When orthorhombic InAs2Al2P5 in C2221 is calculated with DFT-r2SCAN, the computed smallest valence-to-conduction band gap at the same k-point is 0.606 eV. We ran r2SCAN+D3(BJ) on monoclinic In2Al5GaTe4S4 in Cm (+2.4% equibiaxial strain in (100)) and found that its E(ε) − E(0) is 9.099 meV atom⁻¹ and its average in-plane stress (σ_xx + σ_yy)/2 (tensile > 0) is 2.162 GPa. We ran DFT-HSE06 on cubic cobalt nitride (CoN) in F-43m (-2% equibiaxial strain in (110)) and found that its density of states within about 0.2 eV of the Fermi energy is 0.532 states/eV per atom and its average electron speed at the Fermi level is 6.643 10⁵ m/s. We ran AM05 on monoclinic gallium aluminum nitride (GaAlN2) in Cm (+1.5% equibiaxial strain in (100)) and found that its hole effective mass (harmonic mean over directions) is 0.540 mₑ. When Cs3ScF6 in Fm-3m is calculated with PBE0, the computed smallest valence-to-conduction band gap at the same k-point is 9.094 eV. We ran DD-r2SCANH on rhombohedral zinc hafnium lead oxide (Zn2HfPbO6) in R3 and found that its computed energy band gap is 2.94 eV. When rhombohedral PtZr2S3Se3 in R3 (constrained to the HfZr2S3Se3 lattice) is calculated with r2SCAN+rVV10, the computed smallest valence-to-conduction band gap at the same k-point is 1.417 eV. When VPd3 in Pm-3m (+1.5% uniaxial strain along [001]) is calculated with WC, the net magnetic moment μ is 0.32 Bohr magnetons per atom.